Ga$_2$SiTe(110) surface (I$\bar{4}$2d) by r2SCAN+rVV10 -> ionization energy 5.0 eV
Zn$_2$CdCaTe$_4$(103) surface (I$\bar{4}$2m) by r2SCAN+rVV10 -> surface energy 0.4 J/m2